First-principles data

GGA-PBEsol predicts that In substituting for Pb in La3PbC (R-3m) (1 in 7) has an energy of substitution of 0.50 eV.
r²SCAN gives S substituting for N (site 2 of 2) in TaWN (P31m) (1 in 9) an energy of substitution of 3.32 eV.
r²SCAN gives the point defect Se_{Cl} (site 2 of 2) in Cs4Cl3Br (Cmmm) (1-in-12 replacement) an energy of substitution of 3.22 eV.
SevenNet-0 (machine-learned potential) gives the point defect Mg_{Ti} (8-fold site) in NiTi5Sb3 (P63/mcm) (1-in-20 replacement) an energy of substitution of 1.10 eV.
r²SCAN predicts that the point defect Ag_{Si} in pyrite-type SiN2 (1-in-16 replacement) has an energy of substitution of 8.35 eV.
HSE gives the point defect Ti_{Hf} (site 2 of 2) in Hf3BaN4 (P63/mmc) (1-in-18 replacement) an energy of substitution of 0.62 eV.
rMS-RPBEl predicts that the point defect Sn_{Mg} (site 2 of 3) in Mg5Sb (Cmmm) (1-in-30 replacement) (remark: doubtful: it includes the strain energy of another functional's geometry) has an energy of substitution of -0.27 eV.
r²SCAN gives Sc substituting for Zr in Hf3Zr2Ge3 (P63/mcm) (1 in 8) (remark: doubtful) an energy of substitution of -0.04 eV.
optB88-vdW gives Si substituting for Ge (next to 2 Ge and 8 Hf) in Hf4MoGe3 (C2/c) (1 in 12) (remark: doubtful: it includes the strain energy of another functional's geometry) an energy of substitution of -0.54 eV.
PET-MAD-S 1.6 (machine-learned potential) gives the point defect As_{Sb} in enargite-type Cu3SbS4 (1-in-4 replacement) an energy of substitution of 0.22 eV.
r²SCAN predicts that the point defect Ag_{Ir} (site 3 of 3) in Ir3Ru3W2 (Pm) (1-in-12 replacement) has an energy of substitution of 2.40 eV.
HSE06+D3(BJ) predicts that the point defect Bi_{Se} (next to 3 Mo) in MoNbS3Se (Cm) (1-in-6 replacement) (remark: doubtful: the cell isn't fully relaxed) has an energy of substitution of 1.84 eV.
r²SCAN+D3(BJ)-ATM predicts that H substituting for O (4-fold site) in hexagonal La2O3 (P-3m1) (1 in 27) has an energy of substitution of 5.93 eV.
HSE gives the point defect Y_{Sc} in BiScMg2O6 (R3) (1-in-7 replacement) (remark: doubtful: it includes the strain energy of another functional's geometry) an energy of substitution of 0.25 eV.
PET-MAD-S 1.6+D3(BJ) (machine-learned potential) predicts that the point defect Ca_{Rb} in Mo2LaRbO8 (P4/nnc) (1-in-4 replacement) has an energy of substitution of -2.06 eV.
r²SCAN predicts that the point defect Ca_{Ba} in InWBa2O6 (Fm-3m) (1-in-8 replacement) has an energy of substitution of 0.90 eV.
BEEF-vdW predicts that the point defect Te_{Cl} (site 1 of 3) in Ru2Cl5Br (Amm2) (1-in-20 replacement) (remark: doubtful: it includes the strain energy of another functional's geometry) has an energy of substitution of 1.01 eV.
r²SCAN+D3(BJ) gives the point defect Ge_{Ta} in γ-Ta2Ba4O9 (P63/m) (1-in-4 replacement) (remark: doubtful: it includes the strain energy of another functional's geometry) an energy of substitution of 7.16 eV.
GGA-PBEsol gives Mg substituting for Sc (11-fold site) in Sc4Pt2Zn (R-3m) (1 in 16) an energy of substitution of 0.12 eV.
r²SCAN gives the point defect Na_{Cu} in infinite-layer CuCaO2 (1-in-8 replacement) an energy of substitution of -0.66 eV.
mBEEF predicts that the point defect La_{Nb} in AlB2-type niobium diboride (1-in-8 replacement) (remark: doubtful: it includes the strain energy of another functional's geometry) has an energy of substitution of 3.13 eV.
r²SCAN+D3(BJ)-ATM gives the point defect In_{Ti} (site 2 of 3) in lithium hexatitanate (C2/m) (1-in-12 replacement) (remark: doubtful: it includes the strain energy of another functional's geometry) an energy of substitution of 7.19 eV.
PET-OMat-S (machine-learned potential) gives the point defect Fe_{Sb} (site 2 of 3) in SbTe (P-3m1) (1-in-24 replacement) (remark: doubtful: it includes the strain energy of another functional's geometry) an energy of substitution of 0.79 eV.
r²SCAN predicts that the point defect Sn_{Si} in orthorhombic beryllium silicon nitride (1-in-8 replacement) has an energy of substitution of 4.63 eV.